NaCl-type barium monoxide | DFT-HSE06 | calculated band gap 3.3 eV; vs measured: band gap = 4.0 eV (rocksalt)
Ba$_3$Cd$_4$O$_7$ in C2/m, no. 12, (31-1) facet | DFT-r2SCAN | surface energy 0.8 J/m2
In$_3$N$_2$ in P3m1, no. 156 | DFT-PBEsol | density 6.95 g/cm³ | energy above competing phases 57 meV/atom | states at Fermi level 0.15 per eV per atom
Sm$_2$TiO$_5$ in Pnma, no. 62 | DFT-HSE06 (remark: 4f levels left out) | calculated least direct gap 5.27 eV; vs measured: Sm2TiO5 (Pnma): optical gap = 4.7 eV (film, 298 K, oxidised Sm/TiO2 bilayer on quartz, Tauc plot)
Sr5NiPt2Zn2 in Cmcm | DFT-r2SCAN | volume 28 Å³/atom
OsZnSi in Fdd2, no. 43, (111) facet | DFT-r2SCAN (remark: may be polar) | surface energy 1.9 J/m2
CdInSbTe in Pmn21 | r²SCAN+rVV10 | shear modulus 17 GPa | Young's modulus 46 GPa
Al$_{15}$Sn$_8$SbO$_{32}$ in P1, no. 1 | r²SCANh | calculated band gap 3.7 eV
BaSe3S4 in P3 | r²SCAN+rVV10 | density 3.76 g/cm³ | energy above competing phases 68 meV/atom | cohesive energy 3.42 eV/atom
Sr$_4$Cd$_2$As$_2$Se$_3$ in P-3m1, no. 164, (01-13) facet | r²SCAN+rVV10 | ionization energy 3.9 eV
ScV$_7$O$_{19}$ in R-3, no. 148 | DD-r²SCANH | calculated band gap 6.2 eV
15R-silicon carbide | evGW0 from r²SCAN | least direct gap by evGW0 4.72 eV; vs measured: SiC (3C, F-43m): smallest direct gap = 6.0 eV (298 K)
CoRuGa$_2$ in Fm-3m, no. 225, (110) facet | DFT-r2SCAN | work function 4.7 eV
HfGe$_2$O$_6$ in P4$_2$/mnm, no. 136 | G0W0 from r²SCAN (with r²SCAN's spin-orbit coupling added) | calculated least direct gap by G0W0 with spin-orbit coupling 4.93 eV | calculated excess of the least direct gap over the band gap by G0W0 with spin-orbit coupling 0.00 eV
Lu$_{17}$HfZr$_7$Al$_{15}$C$_{32}$ in Cm, no. 8, (001) facet | DFT-r2SCAN (remark: on the HfAl7 side of (001), C next to Hf, H to C and Hf) | barrier to splitting gaseous CH4 in r2SCAN 0.63 eV | barrier to splitting adsorbed CH4 in r2SCAN 0.99 eV | transition-state energy for splitting CH4 in r2SCAN 0.63 eV
SrNi$_7$Al$_8$ in R3m, no. 160 | DFT-r2SCAN | net magnetic moment 0.0 μB/atom
ordered In$_{0.5}$Ga$_{0.5}$Se in P6$_3$mc, no. 186 | r²SCAN+rVV10 | formation energy -0.6 eV/atom
ordered Ge$_{0.5}$Si$_{0.5}$O$_2$ in P3$_1$21, no. 152 | r²SCAN+rVV10 | density 3.59 g/cm³ | energy above competing phases 62 meV/atom | cohesive energy 5.80 eV/atom
SnO$_2$ (stannic oxide) in Pbcn, no. 60, (100) facet | DFT-r2SCAN | surface energy 1.6 J/m2
La$_3$GaSe$_6$ in Cmc2$_1$, no. 36 | r²SCAN+rVV10 | volume 29 Å³/atom
BaCdSiTe$_4$ in Ama2, no. 40 | DFT-HSE06 | calculated band gap 1.6 eV
Ba$_2$WO$_2$N$_2$ in C2/m, no. 12 | DFT-HSE06 | calculated least direct gap 3.91 eV | calculated band gap with spin-orbit coupling 3.66 eV
RuAsP in P2$_1$2$_1$2$_1$, no. 19 | DFT-r2SCAN | formation energy -0.6 eV/atom
GeSe (germanium monoselenide) in Pnnm, no. 58, (210) facet | r²SCAN+D4 | surface energy 0.3 J/m2